Computed values

With HSE06 on r2SCAN geometries, we obtain for a Zn atom (bonded to 4 O; 3.70 Å from the defect) at an O vacancy holding one H (charge -1; as H on metal; the missing O was bonded to 1 Ga and 2 Zn; nearest metals Ga at 1.7 Å, Zn at 2.0 Å, Zn at 2.3 Å, Zn at 2.8 Å and Ga at 3.6 Å) in amorphous Ga-Zn-O with Ga:Zn = 1:1 (remark: such values missed their lab check; a learned potential made the glass; it may ionize in a larger cell; metals trap two of the electrons) a ⁶⁷Zn C_Q of -12.9 MHz.
With rev-vdW-DF2, we obtain for the decomposition of chemisorbed or physisorbed RuO(OH) to surface-bound RuO2 and H on Al/Ru-terminated RuAl(110) (remark: this method puts whole depositions too far uphill) a surface reaction energy ΔE, each adsorbate in its own cell of -0.14 eV.
Calculations on a vacancy of O next to a vacancy of Zr in HfZrO4 in Pc (on the O site with 1 Hf + 2 Zr neighbours at a mean 2.11 Å, net spin 0 μB at charge 0 and 1 μB at charge -1) with DFT (r2SCAN) (remark: one charge is never the lowest (negative U); such values missed their lab check) yield a 1D effective phonon energy ħΩ, charge 0, 0/-1 CCD of 66 meV, an energy released on relaxing charge state -1 from the equilibrium geometry of charge state 0 to its own of 3.60 eV, a Huang-Rhys parameter for charge state -1, from the relaxed geometry of charge state 0 of 110 and a 1D effective phonon energy ħΩ, charge -1, 0/-1 CCD of 32 meV.
With ωB97M-V//ωB97X-D3(BJ), we obtain for the gas-phase abstraction Rh(EtCp)(CO)2 + Cl → Rh(cyclo[C(CH2CH2)CHCHCHCH])(CO)2 + HCl (remark: this method missed its lab check on activation energies; the saddle lies below the separated products) a ΔH‡ (298 K, doublet path, vs. separated reactants) of -15.0 kJ mol⁻¹.
Calculations on an ordered monolayer of the sulfonic acid C6H6O3S (R-SO3H → RSO3* + ½ H2, R = phenyl) on clean Pt(111) single-crystal surface (grafting density 4.28 molecules/nm², 2 per simulation cell) with rev-vdW-DF2 (remark: this kind of calculation missed its lab check; such tilts were far too large; includes a rearrangement of the surface) yield a mean polar angle of the tail axes w.r.t. the surface normal of 0.0 degrees.
With LAK on r2SCAN geometries, we obtain for an O atom (of a hydroxyl; neighbours Zn at 2.12 Å (which has 4 O), In at 2.13 Å (5 O), In at 2.25 Å (6 O); H at 1.023 Å; 1.02 Å from the defect) at interstitial H (charge +1; as a hydroxyl; nearest metals In at 2.6 Å, In at 2.7 Å, In at 2.7 Å, Zn at 2.8 Å and In at 2.9 Å) in amorphous In-Zn-O with In:Zn = 2:1 (remark: such values missed their lab check; a learned potential made the glass; includes a lasting rearrangement of the glass) a ¹⁷O quadrupole coupling C_Q (eQV_zz/h) of -3.28 MHz and a quadrupolar asymmetry of 0.15.
With r2SCAN+rVV10//rev-vdW-DF2, we obtain for TiI adsorbed on Al-terminated Al3Ti(110) precovered with 5.7 Al(CH3) per nm² (1.4 nm² cell) (remark: the same calculation in rev-vdW-DF2 missed its lab check on clean surfaces; the layer rearranges into a lower form than its reference; the search may have missed a lower arrangement of the layer) a formation energy relative to Ti(s), HI(g) and H2(g) of -2.22 eV and a ΔE_ads relative to the clean surface (positive = weaker adsorption) of -0.28 eV.
With HSE06 ΔSCF on r2SCAN+rVV10 geometries, we obtain for a surface Al atom (bonded to 3 N, and to C of the adsorbate; 0.2 Å above the adsorbate-free surface's top heavy atom) beside reacted SiMe3(NHSiMe3) (split into C5H16NSi2 (on Al and N) and CH3 (on Al)) on clean AlN(10-10) (surface coverage 0.59 nm⁻²) (remark: its lab check passed, but had no case like this; other products may be lower) an Al 2p3/2 binding energy shift relative to the substrate peak of 0.36 eV.
Calculations on the reaction Cu* + NH3(g) → Cu(NH3)* at a top Cu atom (originally bonded to 3 Cl) on CuCl surface with (110) orientation (in-plane supercell area: 1.60 nm2) with HSE06-D3(BJ)//r2SCAN+rVV10 (remark: not checked against measurements; the whole slab distorted, so it may not be the real surface) yield a reaction energy of the ligand's uptake of -0.84 eV.
Calculations on the band of the bend of OH bonded to Si (mixed with the Si-O stretch of OH bonded to Si; motion of the slab's own bonds; 5 modes per cell) at the reacting site after the step Sn-O-H* + HfCl4 → Sn-O-HfCl3* + HCl (earlier: SnCl4 binds at O-H and loses Cl as HCl, then H2O replaces the grafted group's Cl with OH, releasing HCl (three times)) on α-cristobalite SiO2(101) with 4.9 single silanols per nm² (1.6 nm² cell) with r2SCAN+rVV10 (remark: such values missed their lab check in r2SCAN+rVV10; the product may have lower forms) yield an intensity-weighted mean harmonic frequency of 889 cm-1.
Calculations on graphene (free-standing) with a six-atom, single-ring hole whose 6 rim atoms each bear one H, plus one F atom with RPBE-D3(0) on r2SCAN+rVV10 geometries (remark: r2SCAN+rVV10 missed the one such barrier measured; the top is no saddle, but the path's highest minimum; partly strain, at r2SCAN+rVV10's lattice constant) yield an energy relative to an adatom on the pristine sheet, at the transition state for passing through of -1.17 eV.
With DFT (r2SCAN), we obtain for polar orthorhombic (Pca21) Hf0.5Zr0.5O2 with Mg on 6.25% of the cation sites and Ta on 12.5% of the cation sites (stress-free, one quasi-random Hf13Zr13Ta4Mg2O64 cell) (remark: not checked against measurements) a VRH bulk modulus of 192 GPa and a Hill shear modulus, GH of 104 GPa.
Calculations on the first transition state in the aqueous oxidation of the Si-Ge bond of SiH(GeH3)(OH)-GeH3 (a cluster model of SiGe) by peracetic acid with HF (3 further explicit waters, etchant at 1 mol/L, its parts already together, multistep oxidation; at this point: Si-O forms and H transfer) with ωB97M-V/SMD//B3LYP-D4 yield a Wiberg bond index of the Si–Ge bond to the leaving group of 0.93, a charge of the central Si in Knizia's intrinsic atomic orbital scheme of 0.79 e, a partial charge on the leaving germanium from intrinsic atomic orbital analysis of 0.18 e and a Wiberg index of the developing Si···O bond of 0.23.
With RPBE on r2SCAN geometries, we obtain for the W_Sc defect in AlSc in Pm-3m (remark: not checked against measurements) a heat of solution of tungsten (references: bulk W and bulk Sc) of 2.17 eV.
With PBE0-D3(BJ) on r2SCAN+rVV10 geometries, we obtain for the reaction La-O + NH3 → La-NH2 + H-O of one molecule with one La-O bond in amorphous La2Hf2O7 (at one 2.55 Å bond picked as typical, with the attacked La bonded to 8 O, and the leaving O to 1 Hf and 3 La at angles of 101°, 111° and 115° to the bond) (remark: not checked against measurements; a learned potential made the glass; other bonds change too; the search is unsure in glasses with a metal; includes a lasting rearrangement of the glass) an insertion energy of the intact molecule from the gas phase to a site beside the bond in the empty glass of 1.38 eV.
Calculations on the step AlH(CH3)2Cl* + Cu* -> AlH(CH3)Cl* + Cu(CH3)* over Al/Cu-terminated θ CuAl2(101) with harmonic transition-state theory on rev-vdW-DF2 (remark: this method missed its lab check on barriers; a bond is so stretched that an adsorbate may be little more than its pieces; the saddle is only one stage's, and another may be higher; the barrier may be far too high, as the path may not begin at the reactant's lowest pose; DFT didn't follow the whole path) yield a common logarithm of the rate constant of the forward reaction in s⁻¹ per site, at 200 °C and unit coverages of 2.8, a common logarithm of the rate constant of the forward reaction in s⁻¹ per site, at 300 °C and unit coverages of 4.5 and a common logarithm of the rate constant of the forward reaction in s⁻¹ per site, at 400 °C and unit coverages of 5.6.
Calculations on the etch reaction LaCl3(s) + 3 HBr(g) → LaBr3(g) + 3 HCl(g) of bulk LaCl3 in P63/m with RPBE//r2SCAN+rVV10 (remark: only r2SCAN+rVV10 has a lab check's verdict) yield a ΔE_overall per atom removed of 1.37 eV.
With ωB97M-V/C-PCM//B3LYP-D4, we obtain for the Si-O bond-breaking step in wet etching of SiO2 (modeled by the SiF3-OSi(OH)3 cluster) by liquid water (no additional explicit H2O molecules, 1 mol/L etchant, associative route) (remark: this method missed its lab check; the change with temperature is unreliable) a log₁₀(k_TST/s⁻¹) per bond (pure H₂O, 80 °C) of -5.3 and a log₁₀(k_TST/s⁻¹) per bond (pure H₂O, 160 °C) of -2.8.
With HSE06 on r2SCAN+rVV10 geometries, we obtain for AlN in the NaCl (B1) structure containing 8.33% zinc and 8.33% tin on the metal sites (zero pressure, one Al40Zn4Sn4N48 SQS) (remark: the same calculation in r2SCAN+rVV10 missed its lab check) an energy difference from the wurtzite phase, E − E_wurtzite of 383.9 meV per formula unit.
Calculations on the reaction PH3(g) + CH3* → PH2* + CH4(g) (exchange with a surface group; the molecule's H atom bonds to the surface group's C atom, and the rest of the molecule stays on the surface) at a surface Ga atom on otherwise clean GaSb(110) (a neighbouring Sb bears H, 1.58 nm² cell) with transition-state theory on ωB97M-V//r2SCAN+rVV10 (remark: not checked against measurements) yield a log10(rate/s⁻¹) per free site from the gas at 1 Torr, 400 °C of -3.4, a log10(rate/s⁻¹) per free site from the gas at 1 Torr, 550 °C of -2.5, a log10(rate/s⁻¹) per free site from the gas at 1 Torr, 700 °C of -1.8, a log10 of the rate constant in s⁻¹ from the adsorbed state at 400 °C of 1.1, a log10 of the rate constant in s⁻¹ from the adsorbed state at 550 °C of 3.0 and a log10 of the rate constant in s⁻¹ from the adsorbed state at 700 °C of 4.4.
With hybrid DFT (HSE06), we obtain for substitutional Co–Se vacancy complex, with Co at the Mo site, in freestanding monolayer 2H-MoSe2 (remark: a charge is only barely stable) a most stable charge state for EF at midgap of 0.00 e, an upper end of the range of stable charges of 1 e and a smallest stable q (signed) of -2 e.
With HSE06 ΔSCF on r2SCAN+rVV10 geometries, we obtain for a surface O atom (bonded to H and Ga; accepting an H bond from O, donating an H bond to O; 0.1 Å below the adsorbate-free surface's top heavy atom; one of 2 alike) beside the adsorbed product of the step O-H* + ZnEt2 → O-ZnEt* + C2H6 on GaN(0001) with three OH and one H2O per four outermost Ga atoms, one on each (surface coverage 0.95 nm⁻²) (remark: its lab check passed, but had no case like this; the slab has an unscreened polarization field; the surface is metastable, as it has a lower form; the slab's own field lowers the top's lines by roughly 0.2 eV against the substrate's; the product may have lower forms) an O 1s binding energy (referenced to the vacuum level of the adsorbate-free surface, calibrated to one measured line) of 536.44 eV.
With spin-polarized r2SCAN+rVV10 on geometries relaxed without spin, we obtain for a short-circuited RuAl(110)/Hf0.5Zr0.5O2(001)/RuAl(110) capacitor with a ferroelectric Pca2_1 film (8 cation planes thick, ordered alloy, CsCl-type RuAl strained to fit the film, abrupt single-domain model, polarization counted from cubic fluorite, with 1/2 O removed and 1/2 F added for each outermost cation at its top interface, at the bottom electrode) (remark: the same calculation in r2SCAN+rVV10 missed its lab check; includes any change in the interface's bonding) an n-type Schottky barrier for P away from the electrode relative to P toward it of 0.00 eV.
Calculations on an O atom (neighbours Ga at 1.89 Å (which has 3 O), In at 2.12 Å (5 O), In at 2.24 Å (6 O), In at 2.61 Å (6 O); 3.39 Å from the defect) at an O vacancy with one H 2.0 Å away (charge 0; as H on metal; the missing O was bonded to 1 In, 1 Ga and 1 Zn; the metals nearest to the vacant site are Ga at 1.7 Å, In at 2.3 Å, Zn at 2.6 Å, Zn at 2.9 Å and Ga at 3.4 Å) in non-crystalline In–Ga–Zn oxide with [In]:[Ga]:[Zn] = 2:1:1 with HSE06 on r2SCAN geometries (remark: a learned potential made the glass; this form is never the stable one in HSE06) yield a spin-up minus spin-down s-electron count in the atomic PAW sphere of 0.003 electrons and a p spin population ρp inside the atom's PAW sphere of 0.044 electrons.